crystal	functional	r_Rh–Cl (broken bond, product geometry) [Å]	Mayer bond order (MBO) of the cleaved Rh–Cl bond in the product	interatomic distance R(Rh-Si) of the newly created bond in the product [Å]	Mayer bond order of the new Rh-Si bond in the product	interatomic distance R(Si-Cl) of the newly created bond in the product [Å]	Mayer bond order of the new Si-Cl bond in the product
gas-phase insertion pathway from RhCl3 + SiF2 to Rh(SiClF2)Cl2	ωB97X-D3(BJ)	3.54	0.05	2.30	0.97	2.01	1.25